DFT results

## substitutional Mo on Si sites at the (011) twin boundary of MnP-type NiSi, one solute atom per 0.66 nm²
DFT-PBEsol results
remark: not checked against measurements
ΔE_seg for the lowest-energy segregation site, bulk NiSi substitutional reference (negative = attractive): -0.01 eV